Compound  Symmetry  System  Method  Remark  Surface energy σ [J/m^2]
Au3Zn  P-6m2  (11-20) surface, 4.4 Å film  HSEsol  doubtful: it includes the strain energy of another functional's geometry  1.16
tetragonal TiBi4  P4/mcc, #124  (101)-oriented surface, film thickness 8.9 Å  vdW-DF  doubtful: it includes the strain energy of another functional's geometry  0.43